{"formula": "HfCp(NMe2)3 adsorbed on Si(111), with one Cl on each top Si atom", "case": "undissociated, 0.87 molecules/nm²", "xc": "r2SCAN+rVV10", "remark": "the gap nearly closes, so it's sensitive to the cell and method", "shortest non-bonded adsorbate H to surface Cl distance [Å]": 2.82, "largest change in Hf-C bond length on adsorption [Å]": -0.045, "largest change in Hf-N bond length on adsorption [Å]": 0.019, "largest change in C-N bond length on adsorption [Å]": -0.010}